PBE+D3(BJ) run on platinum(IV) oxide, two-dimensional crystal, 180°-twisted bilayer, O-on-O stacking finished: binding energy of the two layers = 0.264 J/m²
PBEsol+D3 run on InGaTe₂, two-dimensional crystal, bilayer, 180° twist, Te on top of In finished: binding energy of the two layers = 0.336 J/m²